ordered Bi2Te1.5S1.5 [R3m, rhombohedral] / r2SCAN+rVV10 / B_0 32 GPa
Ag1 Al2 Y1 [R-3m, rhombohedral] / r2SCAN meta-GGA / calculated bandgap 0.0 eV
Cu2 F11 Sr1 [I4/mcm, tetragonal] / r2SCAN meta-GGA / average Bader charge of Sr 1.79 e / average Bader charge of Cu 1.78 e / average Bader charge of F -0.49 e
La5 Ni1 Pb3 [P63/mcm, hexagonal] / r2SCAN meta-GGA / lanthanum 5d occupation number per atom 2.0 / centroid of the occupied La 5d PDOS (E_F = 0) -1.69 eV / lanthanum 4f occupation number per atom 0.1 / centroid of the occupied La 4f PDOS (E_F = 0) -1.27 eV / nickel 3d occupation number per atom 8.9 / centroid of the occupied Ni 3d PDOS (E_F = 0) -2.00 eV
Ca3 Lu1 O12 Ti4 [Pm, monoclinic] / r2SCAN+U / electric field gradient (EFG) V_zz at lutetium nuclei -13.3 ×10²¹ V/m² / (V_xx − V_yy)/V_zz at the Lu site 0.25 / magnitude of C_Q(Lu) 1124 MHz / position of the highest-frequency peak in the lutetium NQR spectrum 239 MHz
Ni1 Pd2 Sn4 [R-3m, rhombohedral] / r2SCAN meta-GGA / elastic stiffness C11 148 GPa / elastic stiffness C12 93.7 GPa / elastic stiffness C13 74.5 GPa / elastic stiffness C33 170 GPa / elastic stiffness C44 51.0 GPa / elastic stiffness C14 7.7 GPa
Cu1 Pd3 [I4/mmm, tetragonal] / r2SCAN meta-GGA / real part of the relative permittivity at 633 nm -13 / imaginary permittivity ε″ at 633 nm 19
Ag2 Cs1 Sb1 Se4 [I222, orthorhombic] / r2SCAN + SOC / energy separation of the spin-split valence bands 0.00 meV / valence-band spin-splitting constant 0.09 eV Å / conduction-band spin splitting Δ_c 0.00 meV / spin-splitting coefficient α for conduction electrons 0.09 eV Å
tetragonal KSbF6 [P42/mcm, tetragonal] / r2SCAN meta-GGA / pressure derivative of the band gap 36.0 meV/GPa / calculated dE_g/d ln V -0.78 eV / calculated hydrostatic deformation potential of the lowest direct gap (dE/d ln V) -0.78 eV / bulk modulus (K) 21.7 GPa
Ba1 Mg1 Nb1 O6 Sr1 [F-43m, cubic] / r2SCAN meta-GGA / average volume of barium atoms by Bader partitioning 21.1 Å³ / average volume of strontium atoms by Bader partitioning 16.9 Å³ / average volume of magnesium atoms by Bader partitioning 4.5 Å³ / average volume of niobium atoms by Bader partitioning 8.6 Å³ / average volume of oxygen atoms by Bader partitioning 13.7 Å³
Cd3 F2 O2 [P21/c, monoclinic] / r2SCAN shifted to the HSE06 gap / calculated excess of the optical onset over the energy gap 0.20 eV / photon energy hν at the 10 per micron onset of direct absorption 3.57 eV / absorption coefficient at 589 nm from direct transitions 0.00 per μm / maximum theoretical PV efficiency for a 0.5-micrometer-thick absorber (direct absorption only) 9.3 %
Co2 Fe1 Pt5 [Pbam, orthorhombic] / r2SCAN meta-GGA / magnitude of the spin contribution to the iron magnetic moment in the presence of SOC 3.38 μ_B / magnitude of the spin contribution to the cobalt magnetic moment in the presence of SOC 2.20 μ_B / magnitude of the spin contribution to the platinum magnetic moment in the presence of SOC 0.34 μ_B / net spin moment μ_S from a spin-orbit calculation 9.09 μB per formula unit